DFT results

Calculations on the La_Zr-Cl_O associate in monoclinic zirconium(IV) oxide (space group P21/c) (charge +1, spin 1/2, on the O site with 3 Zr at a mean 2.09 Å, about C1 symmetry, nucleus: Zr with 6 O at 2.04 to 2.23 Å and 1 Cl at 2.60 Å, 4.94 Å from the atom with the most spin) with PBEsol on HSE06 geometries (remark: this charge is never the stable one) yield a quadrupolar coupling constant of ⁹¹Zr of -42.9 MHz and a Voronoi atomic spin population ρ of 0.017 electrons.